## θ-TaN(0001), with a full layer of NH in the places of the next N, Ta atom (in Cl3Ta; bonded to 3 Cl, and to 3 N of the surface) of the adsorbed product of the step N-TaCl4* + H → N-TaCl3* + HCl (earlier: TaCl5 binds at N-H and loses Cl as HCl), coverage 1.12 per nm²
RPBE ΔSCF on r2SCAN+rVV10 geometries results
remark: not checked against measurements; an idealized termination; the program warned about the relaxation's electronic state; the slab is probably too thin, so it may be 0.4 eV off; the product may have lower forms; less sure for a transition metal in a compound
core-level Ta 4f7/2 binding-energy shift (relative to Ta bonded to 5 Cl in gaseous TaCl5, after adding the adsorbate-free surface's work function): -6.38 eV